Calculated properties

Si4 Ta1 Ti1 in F222; PW91; mean atomic volume 15 A^3/atom
Hf2 O6 Sn1 in P-3m1, under 10 GPa; DFT-PBEsol; softest optical mode frequency at q = 0 (negative if unstable) 95.25 1/cm
Ge2SbGaTe5 in P3m1, at 2 GPa; rev-vdW-DF2; electronic density of states near the Fermi level (within about 0.2 eV) 0.289 states/eV per atom
As1 Cl1 Ga1 Li1 in I212121, ε_biax = +1% in the (010) plane; PET-MAD-S 1.6+D3(BJ) (machine-learned potential); total energy per atom referenced to zero strain 0.685 meV atom⁻¹; half-trace of the in-plane stress tensor (compression negative) 0.479 GPa
Cr3 N4 Ti1 in Pm-3m; DFT-PBEsol (remark: not the ground state); mean atomic volume 9 A^3/atom
Ge1 O6 Sr2 Zr1 in Fm-3m; MACE-MPA-0 (machine-learned potential); formation energy from the elements -2.9 eV atom⁻¹
Mg4V2O7 in Cmce; PBE+U; mean atomic volume 11 A^3/atom
O4 Ta1 V1 in Cmmm; DFT-PBE; total magnetic moment per atom 0.3 μB per atom
NiPt6Ga in P4/mmm; DFT-PBEsol; mean atomic volume 14 A^3/atom
N2 O1 Zr2 in P21/m, ε_biax = +1.5% in the (001) plane; PBE0@PBE; calculated smallest valence-to-conduction band gap at the same k-point 3.350 eV
ZnSiO3 in C2/m, -0.8% biaxial strain in the (010) plane; vdW-DF2; calculated smallest valence-to-conduction band gap at the same k-point 2.726 eV
S1 Se2 Te1 Zr2 in P3m1, +2% uniaxial deformation along [1-100], cell otherwise fixed; PBE+D3(BJ); electronic density of states near the Fermi level (within about 0.4 eV) 0.443 states/eV per atom; total energy per atom referenced to zero strain 2.873 meV atom⁻¹; axial stress under uniaxial loading (tensile positive) 1.945 GPa
germanium carbide (GeC) in P63/mmc, relaxed from the NiAs structure type; DFT-r2SCAN (remark: doubtful: it includes the strain energy of another functional's geometry); energy relative to the P63/mmc phase 540.4 meV atom⁻¹
O6 Tc1 W1 in P4/mmm; PET-OMat-S (machine-learned potential); bulk modulus B 211 GPa
Al2 Ga1 In1 N3 Sb1 in P1; SevenNet-l3i5 (machine-learned potential) (remark: without LO-TO splitting); highest optical phonon frequency at Γ 692 1/cm
Pt1 S4 Sn1, 2D form; WC; electron affinity χ 4.8 eV